First-principles data

crystal  symmetry  case  functional  remark  result
CuAl2-type In2Cu  I4/mcm, tetragonal  [001]–[100] shear strain: +3%  DFT (PBEsol)  without LO-TO splitting  highest Γ-point phonon frequency 173 cm⁻¹
ScZrRuCu  F-43m  on the lattice of ScZrRuIr  DFT (PBEsol)  -  near-Fermi-level density of states (DOS, window half-width ≈ 0.2 eV) 0.668 states/eV per atom; intraband plasma frequency ω_p (isotropic average) 4.549 eV; bulk resistivity × MFP, directional mean 10.66 10⁻¹⁶ Ω m²